DFT results

With DFT-r2SCAN, we obtain for fcc Cu Σ5(210)[001] STGB (Ti on a host site at the boundary) (30-site bicrystal, 3.6 Å wide at its narrowest, GBs every 12 Å, one Ti atom per 0.14 nm² of GB, strained along the GB normal at 0 K with lateral lattice constants fixed, ε = 0 at the pristine bicrystal length, positive = tensile) a tensile stress at 18% strain of 18.2 GPa, a tensile stress at 19.5% strain of 18.6 GPa and a tensile stress at 20.25% strain of 18.6 GPa.